CuHgSeCl (space group Pbam, no. 55) | DFT (r2SCAN) | principal component of the electric field gradient at the chlorine site 7.55 ×10²¹ V/m² | asymmetry parameter of the electric field gradient at Cl 0.19 | Cl quadrupolar coupling magnitude 14.9 MHz | frequency of the uppermost Cl NQR line 7.50 MHz
Sc2Ni3IrSn4 intermetallic (space group P-4m2, no. 115) | DFT (r2SCAN) | d ln M/d ln V 8.69 | modulus of hydrostatic compression 98.2 GPa
radium nickel cobalt sulfide Ra2NiCoS4 (space group P4mm, no. 99) | DFT (r2SCAN) | formation energy per atom -1.36 eV/atom
ScTi2Pt2In3 intermetallic (space group Amm2, no. 38) | DFT (r2SCAN) | B0 122 GPa
Sc7Al (space group Fm-3m) | DFT (r2SCAN) | DOS at the Fermi level 0.85 per eV per atom
yttrium niobium aluminum carbide Y4Nb2Al3C3 (space group C2/c, no. 15) | DFT (r2SCAN) | DOS at the Fermi level 0.36 per eV per atom
NiCo2RhO6 (space group R3) | r2SCAN+U | formation energy per atom -1.09 eV/atom
rubidium yttrium mercury telluride RbYHgTe3 (space group Cmcm, no. 63) | r2SCAN+rVV10 | principal component of the electric field gradient at the rubidium site -0.48 ×10²¹ V/m² | asymmetry parameter of the electric field gradient at Rb 0.81 | Rb quadrupolar coupling magnitude 1.54 MHz | frequency of the uppermost Rb NQR line 0.850 MHz | principal component of the electric field gradient at the yttrium site 4.13 ×10²¹ V/m² | asymmetry parameter of the electric field gradient at Y 0.26
DyNiSn intermetallic (space group Pnma, no. 62) | DFT (r2SCAN) | Sn 5p electron count per atom (filled states) 3.1 | occupied Sn 5p band centre relative to EF -2.70 eV
Ba2Pd6AsP (space group R-3m, no. 166) | DFT (r2SCAN) | ρ × λ (worst axis) 32.9 ×10⁻¹⁶ Ω m²
La2Mg4RuCu intermetallic (space group Amm2, no. 38) | DFT (r2SCAN) | second-order elastic constant C11 69.4 GPa | second-order elastic constant C12 47.7 GPa | second-order elastic constant C13 29.0 GPa | second-order elastic constant C22 73.7 GPa | second-order elastic constant C23 29.2 GPa | second-order elastic constant C33 83.5 GPa
nickel titanium sulfide NiTi3S6 (space group R-3, no. 148) | DFT (r2SCAN) | Ni 3d projected DOS at the Fermi level (states/eV per Ni atom) 0.82 | Ti 3d projected DOS at the Fermi level (states/eV per Ti atom) 0.87 | S 3p projected DOS at the Fermi level (states/eV per S atom) 0.10